DFT results

crystal & space group & system & functional & remark & result & lab value \\
\hline
bismuthinite (Bi$_{2}$S$_{3}$) & Pnma, orthorhombic & - & r²SCAN+D3(BJ) & - & distance from bismuth to the furthest atom in its first coordination sphere 3.412 Å & - \\
CaMgScWO$_{6}$ & Cm, monoclinic & - & r2SCAN meta-GGA & - & unit cell dimension a 9.323 Å; lattice parameter b 5.630 Å; c lattice constant 5.355 Å; mass density 5.589 g/cm³; average nearest-neighbour interatomic distance 2.010 Å; ∠(a, c) of the conventional cell 124.6 deg & - \\
HfAu$_{2}$Al & Fm-3m, cubic & - & HSE06 hybrid DFT & - & calculated band gap 0.0 eV & - \\
CdI2-type PdTe$_{2}$ & - & - & DFT (PBEsol) & - & electronic density of states near the Fermi level (within about 0.4 eV) 0.460 states/eV per atom & - \\
rock-salt ScS & Fm-3m & - & PET-OMAD-S (machine-learned potential) & - & longitudinal sound velocity v$_{l}$ (polycrystalline) 6.976 km s⁻¹; S-wave velocity of the polycrystalline material 3.941 km s⁻¹; elastic Debye temperature θ$_{D}$ 507.3 K & - \\
V$_{3}$Al & Pm-3n, cubic & uniaxial [110] strain of -0.75% & HSE06 hybrid DFT & - & calculated band gap 0.0 eV & unstrained V3Al (A15, Pm-3n): band gap 0 eV (a metal, no gap) \\
chalcopyrite AgAlS2 & I-42d & - & HSE06 hybrid DFT & - & mass density 3.860 g/cm³; average nearest-neighbour interatomic distance 2.340 Å; unit cell dimension a 5.742 Å; c lattice constant 10.39 Å; average distance between S and its 4 nearest neighbours 2.419 Å & density 3.94 g/cm³ (chalcopyrite), a = 5.707, c = 10.28 Å (chalcopyrite, 298 K) \\
InGa3As4 & P-43m & - & PET-OMat-S+D3(BJ) (machine-learned potential) & without LO-TO splitting & maximum zone-center phonon frequency (no LO-TO splitting) 249 cm⁻¹ & - \\